Formula & Symmetry & Theory & Reflectivity at 450 nm [%] & Reflectivity at 550 nm [%] & Reflectivity at 633 nm [%] & Reflectivity at 650 nm [%] \\
\hline
tetragonal NiRhPtZn & I-4m2, No. 119 & r2SCAN meta-GGA & 58 & 66 & 64 & 64 \\
tetragonal Cs2RbAg2F7 & I4/mmm, No. 139 & r2SCAN meta-GGA & 0.0 & 10 & 44 & 51 \\
monoclinic Zr4CS5 & C2/m, No. 12 & r2SCAN meta-GGA & 36 & 38 & 42 & 42 \\
orthorhombic NiCuZn & Imm2, No. 44 & r2SCAN meta-GGA & 54 & 60 & 64 & 65 \\
K2CuCoF6 & P4/mmm & r2SCAN+U & 4 & 7 & 4 & 4 \\
TaNbNiP & P21/m & r2SCAN meta-GGA & 50 & 50 & 53 & 54 \\
pyrite-type palladium disulfide & Pa-3, No. 205 & r2SCAN meta-GGA & 35 & 31 & 17 & 13 \\
tetragonal TaSiSe & P4/nmm, No. 129 & r2SCAN+rVV10 & 40 & 35 & 39 & 39 \\